First-principles data

Compound & Symmetry & Case & Method & Result \\
\hline
ErIrP & I41md & - & the RPA on the rivals' mixture (on r2SCAN's orbitals) & RPA energy with respect to decomposition products 69 meV/atom \\
Fe13Ge2 & P-1 & (212) surface & r2SCAN & E_vac − E_F 4.7 eV \\
InGa3N4 & P-43m & - & DD-r2SCANH with spin-orbit coupling & DD-r²SCANH direct–fundamental gap difference E_g,dir − E_g 0.00 eV \\
FeAl6 & Cmcm & - & r2SCAN & V/N 15 Å³ per atom \\